First-principles data

Sn3HfS7Se in P3m1 by LDA → calculated smallest direct gap 1.038 eV
Ga4P2AsSb in R3m by MACE-MPA-0+D3(BJ) (machine-learned potential) (remark: doubtful: the cell is unstable against strain in DFT) → bulk modulus 70 GPa
cubic perovskite CdCsF3 in Pm-3m by GGA-PBEsol → energy of formation -2.44 eV per atom
gamma-Zn8Cu5, biaxial ε_∥ = -0.5%, (001) plane by GGA-PBE (remark: doubtful) → density of states within about 0.4 eV of the Fermi level 0.203 states/eV per atom